First-principles data

Crystal, Space group, System, Functional, Remark, Result
Cr3Co, -, "(001) film, about 8 Å thick ({110} on the underlying cubic axes), with Cu for the outermost Co", PBEsol, doubtful, magnetic moment 0.7 μB per atom
hexagonal Pt₃Ti₅, P6₃/mcm, -, r2SCAN+SOC, -, density of states within about 0.4 eV of the Fermi level 0.940 states/eV per atom
orthorhombic AuCaSr₂(001) surface, Pnma, thickness t = 10.7 Å, r2SCAN+D3(BJ), -, density of states within about 0.2 eV of the Fermi level 0.895 states/eV per atom
FePtO₂, -, "(11-20) thin film, film thickness ~8 Å, plane indexed on the ordered lattice, Cr replacing the outermost Fe atoms", PBEsol, -, density of states within about 0.2 eV of the Fermi level 0.780 states/eV per atom; spin polarisation near the Fermi level -37.32 %; largest spin moment on one atom 2.229 μB
tetragonal IrCr(110) surface, P4/mmm, thickness t = 9.3 Å, r²SCAN, "doubtful: the cells may be in different spin or electronic states, so their differences needn't come from the stated change", magnetic moment 1.3 μB per atom
tetragonal NiPtCo₂, P4/mmm, "Va_Co⁰ center, 32-atom supercell", r²SCAN, -, density of states within about 0.4 eV of the Fermi level 0.854 states/eV per atom; spin polarisation near the Fermi level -66.48 %; net spin moment of the cell 39.01 μB; largest spin moment on one atom 2.133 μB
rhombohedral Cs₄SSe, R-3m, "P_S center, on 1 of 4 sublattice sites", TASK, -, net spin moment of the cell 1 μB; largest spin moment on one atom 0.354 μB
monoclinic Ru₂Si, C2/m, -, WC, -, density of states within about 0.2 eV of the Fermi level 0.672 states/eV per atom
Ni3Ge4, C2/m, -, LDA, -, calculated band gap 0.0 eV
trigonal Sn₁₂Ir₁₁Mn, P-31m, -, r²SCAN, -, density of states within about 0.4 eV of the Fermi level 0.430 states/eV per atom; spin polarisation near the Fermi level -8.14 %; largest spin moment on one atom 4.018 μB
GaNi₃Mn, -, "(110) thin film, film thickness ~8 Å, plane indexed on the ordered lattice, Pd replacing the outermost Ni atoms", r²SCAN, doubtful: this method may have relaxed the cell to another structure than the given one, magnetic moment 1.0 μB per atom
tetragonal CrW₂TiN₂(110) surface, P4mm, thickness t = 4.2 Å, r²SCAN, -, surface energy 2.2 J/m²
rhombohedral Sn₂RhLa, R-3m, -, PBEsol, -, density of states within about 0.4 eV of the Fermi level 0.516 states/eV per atom
rhombohedral SnGe₃(11-20) surface, R-3, thickness t = 10.3 Å, HSE06, -, density of states within about 0.2 eV of the Fermi level 0.242 states/eV per atom
monoclinic WCl₃Br, C2/m, "I_Br center, on 1 of 6 sublattice sites", optB88-vdW, -, calculated widest gap near the Fermi level 0.785 eV; calculated gap between filled and empty levels 0.045 eV
chalcopyrite AgAlS2, I-42d, "Lu substituting for Ag, 1 in 8", PET-OMat-S (machine-learned potential), -, substitution energy -0.5 eV